Simulation summary

| compound | symmetry | method | remark | result |
|---|---|---|---|---|
| ZrPdCuIn | F-43m | hybrid DFT (HSE06) | doubtful: it includes the strain energy of another functional's geometry | formation energy -0.62 eV per atom |
| K2CdGeSe3S | Cmc21 | DFT (r2SCAN) | - | volume 27.1 Å³ per atom |